Simulation summary

DFT (LDA) gives NaLiScSbS<sub>4</sub> (P2/m) a theoretical band-gap energy of 1.14 eV.

r²SCAN+rVV10 predicts that the point defect Pt<sub>Fe</sub> (next to 4 Fe and 4 Ga) in D03 Fe<sub>3</sub>Ga (1 out of 24) (remark: doubtful: the average over energy may be far from the value at the Fermi level itself, and can even change the other way) has an average DOS within approximately ±0.4 eV of the Fermi level of 0.677 states/eV per atom.

DFT-HSE06 gives the neutral point defect V<sub>O</sub> (site 4 of 4) in gadolinium aluminum oxide Gd<sub>3</sub>AlO<sub>6</sub> (Cmc2<sub>1</sub>) (periodic cell with 40 atoms) a theoretical widest band gap in the vicinity of the Fermi level of 3.787 eV, a theoretical E<sub>LUMO</sub> − E<sub>HOMO</sub> of 1.411 eV, a net spin magnetic moment per cell of 84 μB and a largest single-site spin moment (m<sub>max</sub>) of 6.933 μB.

SCAN+rVV10 predicts that a (010)-oriented surface of SrSbO<sub>2</sub>Cl (P2<sub>1</sub>/m) (4.2 Å thick film) has a theoretical smallest valence-to-conduction band gap at the same k-point of 3.173 eV.